1. Cd3O2S in #9, neutral Cd monovacancy, under cadmium-rich conditions: r2SCAN formation energy 3.55 eV
2. BaAl2ZrO6 in #15: HSE06 calculated bandgap 6.39 eV